DFT results

compound	space group	method	calculated band gap [eV]
Hf3SiO8	I-42m	DFT-HSE06	6.3
RhPb₁₅S₃₂	C2, no. 5	DFT-HSE06	0.5